crystal  space group  case  method  remark  result
HfZrO4  Pc  Sc on Hf's site next to a vacancy of O, on the O site with 2 Hf + 1 Zr neighbours at a mean 2.11 Å, net spin 1 μB at charge +2 and 0 μB at charge +1  DFT-HSE06  from an extrapolated curve; such values missed their lab check  E_rel (q = +2, from the q = +1 geometry) 1.10 eV; mean number of phonons emitted (Huang–Rhys factor) on relaxing in charge state +2 from the charge +1 geometry 29
monoclinic HfO2  -  pair made of the O vacancy and Mg replacing Hf, 3-fold Hf-coordinated O site, mean distance 2.08 Å, total magnetic moment 0 μB for q = +2 and 1 μB for q = +1  DD-r2SCAN  one charge is never the lowest (negative U); from an extrapolated curve; such values missed their lab check  E_rel (q = +2, from the q = +1 geometry) 2.78 eV
ZB GaAs  -  Rh replacing Ga, overall spin moment 1 μB when the defect charge is +1, 2 μB when it is 0  DFT-r2SCAN  the spin is unsure; such values missed their lab check  E_rel (q = +1, from the q = 0 geometry) 0.10 eV; mean number of phonons emitted (Huang–Rhys factor) on relaxing in charge state +1 from the charge 0 geometry 7.5; effective vibrational energy ħΩ of the charge +1 state along the +1/0 configuration coordinate 13 meV; E_rel (q = 0, from the q = +1 geometry) 0.11 eV; mean number of phonons emitted (Huang–Rhys factor) on relaxing in charge state 0 from the charge +1 geometry 7.7; effective vibrational energy ħΩ of the charge 0 state along the +1/0 configuration coordinate 13 meV
alpha-quartz SiO2  -  pair made of a Na interstitial defect and Ge replacing Si, μ_tot(q = 0) = 1 μB, μ_tot(q = -1) = 0 μB, q = 0 in a metastable atomic configuration  HISS  it has rearranged away from the named sites; one charge is never the lowest (negative U); such values missed their lab check  E_rel (q = 0, from the q = -1 geometry) 1.43 eV; mean number of phonons emitted (Huang–Rhys factor) on relaxing in charge state 0 from the charge -1 geometry 38; effective vibrational energy ħΩ of the charge 0 state along the 0/-1 configuration coordinate 31 meV; E_rel (q = -1, from the q = 0 geometry) 1.52 eV; mean number of phonons emitted (Huang–Rhys factor) on relaxing in charge state -1 from the charge 0 geometry 40; effective vibrational energy ħΩ of the charge -1 state along the 0/-1 configuration coordinate 32 meV
hexagonal BN  -  O replacing N, overall spin moment 0 μB when the defect charge is +1, 1 μB when it is 0  HISS  such values missed their lab check  E_rel (q = +1, from the q = 0 geometry) 1.69 eV; mean number of phonons emitted (Huang–Rhys factor) on relaxing in charge state +1 from the charge 0 geometry 29; effective vibrational energy ħΩ of the charge +1 state along the +1/0 configuration coordinate 55 meV; effective vibrational energy ħΩ of the charge 0 state along the +1/0 configuration coordinate 53 meV; photoluminescence linewidth at 0 K for recombination of a valence-band hole with the defect in charge state 0 0.80 eV
B4 ZnO  -  pair made of the Zn vacancy and Ga replacing Zn, overall spin moment 1 μB when the defect charge is 0, 0 μB when it is -1  DFT-r2SCAN  such values missed their lab check  E_rel (q = 0, from the q = -1 geometry) 0.26 eV; mean number of phonons emitted (Huang–Rhys factor) on relaxing in charge state 0 from the charge -1 geometry 4.9; effective vibrational energy ħΩ of the charge 0 state along the 0/-1 configuration coordinate 26 meV; E_rel (q = -1, from the q = 0 geometry) 0.28 eV; mean number of phonons emitted (Huang–Rhys factor) on relaxing in charge state -1 from the charge 0 geometry 5.4; effective vibrational energy ħΩ of the charge -1 state along the 0/-1 configuration coordinate 31 meV
diamond cubic Si  Fd-3m  S on Si's site next to Zn on Si's site, net spin 1 μB at charge +1 and 0 μB at charge 0  DFT-HSE06  from an extrapolated curve; such values missed their lab check  E_rel (q = +1, from the q = 0 geometry) 0.12 eV; mean number of phonons emitted (Huang–Rhys factor) on relaxing in charge state +1 from the charge 0 geometry 5.0
rutile GeO2  -  Rh replacing Ge, overall spin moment 1 μB when the defect charge is 0, 0 μB when it is -1  DFT-HSE06  such values missed their lab check  E_rel (q = 0, from the q = -1 geometry) 0.73 eV; mean number of phonons emitted (Huang–Rhys factor) on relaxing in charge state 0 from the charge -1 geometry 9.2; effective vibrational energy ħΩ of the charge 0 state along the 0/-1 configuration coordinate 72 meV; E_rel (q = -1, from the q = 0 geometry) 0.74 eV; mean number of phonons emitted (Huang–Rhys factor) on relaxing in charge state -1 from the charge 0 geometry 9.2; effective vibrational energy ħΩ of the charge -1 state along the 0/-1 configuration coordinate 74 meV
C  Fd-3m  Zr on C's site, net spin 1 μB at charge +1 and 0 μB at charge 0  HISS  such values missed their lab check  E_rel (q = +1, from the q = 0 geometry) 0.30 eV; mean number of phonons emitted (Huang–Rhys factor) on relaxing in charge state +1 from the charge 0 geometry 4.9; effective vibrational energy ħΩ of the charge +1 state along the +1/0 configuration coordinate 60 meV; E_rel (q = 0, from the q = +1 geometry) 0.30 eV; mean number of phonons emitted (Huang–Rhys factor) on relaxing in charge state 0 from the charge +1 geometry 4.7; effective vibrational energy ħΩ of the charge 0 state along the +1/0 configuration coordinate 64 meV
cubic Y2O3  Ia-3  N on O's site, net spin 0 μB at charge +1 and 1 μB at charge 0  DFT-r2SCAN  one charge is never the lowest (negative U); the spin is unsure; such values missed their lab check  E_rel (q = 0, from the q = +1 geometry) 4.08 eV
periclase (MgO)  -  Tc replacing Mg, overall spin moment 2 μB when the defect charge is +3, 3 μB when it is +2  DD-r2SCAN  such values missed their lab check  E_rel (q = +3, from the q = +2 geometry) 1.18 eV; mean number of phonons emitted (Huang–Rhys factor) on relaxing in charge state +3 from the charge +2 geometry 14; effective vibrational energy ħΩ of the charge +3 state along the +3/+2 configuration coordinate 78 meV; E_rel (q = +2, from the q = +3 geometry) 1.23 eV; mean number of phonons emitted (Huang–Rhys factor) on relaxing in charge state +2 from the charge +3 geometry 15; effective vibrational energy ħΩ of the charge +2 state along the +3/+2 configuration coordinate 76 meV
rutile TiO2  -  Mg replacing Ti, overall spin moment 1 μB when the defect charge is -1, 0 μB when it is -2  DFT-HSE06  one charge is never the lowest (negative U); depends on the cell's size; from an extrapolated curve; such values missed their lab check  E_rel (q = -1, from the q = -2 geometry) 1.29 eV; mean number of phonons emitted (Huang–Rhys factor) on relaxing in charge state -1 from the charge -2 geometry 39
w-AlN  -  P replacing Al, overall spin moment 0 μB when the defect charge is +2, 1 μB when it is +1  DD-r2SCAN  one charge is never the lowest (negative U); from an extrapolated curve; such values missed their lab check  E_rel (q = +1, from the q = +2 geometry) 1.49 eV; mean number of phonons emitted (Huang–Rhys factor) on relaxing in charge state +1 from the charge +2 geometry 23
4H-SiC  -  pair made of Mg replacing Si and B replacing C, C(h) and Si(h) sites, total moment 0 μB at q = +3 and 1 μB at q = +2, metastable geometry at q = +2  DD-r2SCAN  it has rearranged away from the named sites; the same atoms are lower as another defect; one charge is never the lowest (negative U); such values missed their lab check  E_rel (q = +2, from the q = +3 geometry) 1.71 eV
alpha-Al2O3  R-3c  Re replacing Al, overall spin moment 3 μB when the defect charge is +1, 2 μB when it is 0  DFT-HSE06  such values missed their lab check  E_rel (q = +1, from the q = 0 geometry) 1.09 eV; mean number of phonons emitted (Huang–Rhys factor) on relaxing in charge state +1 from the charge 0 geometry 12; effective vibrational energy ħΩ of the charge +1 state along the +1/0 configuration coordinate 79 meV; E_rel (q = 0, from the q = +1 geometry) 1.06 eV; mean number of phonons emitted (Huang–Rhys factor) on relaxing in charge state 0 from the charge +1 geometry 12; effective vibrational energy ħΩ of the charge 0 state along the +1/0 configuration coordinate 77 meV
diamond-cubic Ge  Fd-3m  pair made of substitutional S and substitutional Bi, overall spin moment 0 μB when the defect charge is +1, 1 μB when it is 0  DD-r2SCAN  it has rearranged away from the named sites; one charge is never the lowest (negative U); from an extrapolated curve; such values missed their lab check  E_rel (q = 0, from the q = +1 geometry) 0.17 eV; mean number of phonons emitted (Huang–Rhys factor) on relaxing in charge state 0 from the charge +1 geometry 20
monoclinic ZrO2  P21/c  Ag on Zr's site, net spin 0 μB at charge -1 and 1 μB at charge -2  DD-r2SCAN  such values missed their lab check  E_rel (q = -1, from the q = -2 geometry) 1.18 eV; mean number of phonons emitted (Huang–Rhys factor) on relaxing in charge state -1 from the charge -2 geometry 32; effective vibrational energy ħΩ of the charge -1 state along the -1/-2 configuration coordinate 31 meV; E_rel (q = -2, from the q = -1 geometry) 1.26 eV; mean number of phonons emitted (Huang–Rhys factor) on relaxing in charge state -2 from the charge -1 geometry 38; effective vibrational energy ħΩ of the charge -2 state along the -1/-2 configuration coordinate 28 meV
monoclinic Ga2O3  -  Au replacing Ga, 6-fold O-coordinated Ga site, mean distance 2.00 Å, total magnetic moment 1 μB for q = -1 and 0 μB for q = -2  HISS  it has rearranged away from the named sites; such values missed their lab check  E_rel (q = -1, from the q = -2 geometry) 1.86 eV; E_rel (q = -2, from the q = -1 geometry) 2.02 eV
hexagonal La2O3  P-3m1  Sb on La's site, net spin 0 μB at charge 0 and 1 μB at charge -1  DD-r2SCAN  one charge is never the lowest (negative U); such values missed their lab check  E_rel (q = 0, from the q = -1 geometry) 2.13 eV; mean number of phonons emitted (Huang–Rhys factor) on relaxing in charge state 0 from the charge -1 geometry 72; effective vibrational energy ħΩ of the charge 0 state along the 0/-1 configuration coordinate 27 meV; effective vibrational energy ħΩ of the charge -1 state along the 0/-1 configuration coordinate 19 meV
wurtzite GaN  P6_3mc  pair made of a F interstitial defect and P replacing N, μ_tot(q = +3) = 0 μB, μ_tot(q = +2) = 1 μB, q = +2 in a metastable atomic configuration  DFT-HSE06  it has rearranged away from the named sites; one charge is never the lowest (negative U); from an extrapolated curve; such values missed their lab check  E_rel (q = +2, from the q = +3 geometry) 0.88 eV; mean number of phonons emitted (Huang–Rhys factor) on relaxing in charge state +2 from the charge +3 geometry 32
InGaZnO4  P2/m  pair made of a Zn-on-Ga antisite defect and N replacing O, ordered-cation cell, O site, neighbours 2 Ga + 2 Zn, d_avg = 1.99 Å, M = 2 μB (q = +2), M = 1 μB (q = +1), metastable at q = +1  DD-r2SCAN  one charge is never the lowest (negative U); such values missed their lab check  E_rel (q = +2, from the q = +1 geometry) 1.42 eV; mean number of phonons emitted (Huang–Rhys factor) on relaxing in charge state +2 from the charge +1 geometry 41; effective vibrational energy ħΩ of the charge +2 state along the +2/+1 configuration coordinate 31 meV; E_rel (q = +1, from the q = +2 geometry) 1.55 eV; mean number of phonons emitted (Huang–Rhys factor) on relaxing in charge state +1 from the charge +2 geometry 44; effective vibrational energy ħΩ of the charge +1 state along the +2/+1 configuration coordinate 32 meV
zinc-blende ZnS  F-43m  N on S's site, net spin 0 μB at charge +1 and 1 μB at charge 0  DD-r2SCAN  it has rearranged away from the named sites; from an extrapolated curve; such values missed their lab check  E_rel (q = +1, from the q = 0 geometry) 0.90 eV
zinc-blende InAs  F-43m  Rh replacing In  DD-RSH-CAM  a lower state may be missing; unreliable, as a larger cell changes the relaxation energy greatly; this method missed its lab check on levels  d_FC (hole capture, initial charge state 0) 0.26 eV
rutile SnO2  -  In replacing Sn, overall spin moment 2 μB when the defect charge is +1, 1 μB when it is 0  HISS  such values missed their lab check  E_rel (q = +1, from the q = 0 geometry) 1.37 eV; mean number of phonons emitted (Huang–Rhys factor) on relaxing in charge state +1 from the charge 0 geometry 46; effective vibrational energy ħΩ of the charge +1 state along the +1/0 configuration coordinate 26 meV; E_rel (q = 0, from the q = +1 geometry) 1.46 eV; mean number of phonons emitted (Huang–Rhys factor) on relaxing in charge state 0 from the charge +1 geometry 44; effective vibrational energy ħΩ of the charge 0 state along the +1/0 configuration coordinate 29 meV
zinc-blende InP  F-43m  Ta replacing In, overall spin moment 1 μB when the defect charge is +1, 2 μB when it is 0  DFT-HSE06  such values missed their lab check  E_rel (q = +1, from the q = 0 geometry) 0.12 eV; mean number of phonons emitted (Huang–Rhys factor) on relaxing in charge state +1 from the charge 0 geometry 5.4; effective vibrational energy ħΩ of the charge +1 state along the +1/0 configuration coordinate 20 meV; E_rel (q = 0, from the q = +1 geometry) 0.12 eV; mean number of phonons emitted (Huang–Rhys factor) on relaxing in charge state 0 from the charge +1 geometry 5.3; effective vibrational energy ħΩ of the charge 0 state along the +1/0 configuration coordinate 21 meV